At the r2SCAN level, GaAl$_3$Cu$_4$O$_8$ (C2/m, No. 12) shows an energy of formation of -2.13 eV/atom.

At the PBEsol level, orthorhombic Bi$_2$SiO$_5$ (Cmc2$_1$, No. 36) shows an energy of formation of -1.94 eV/atom.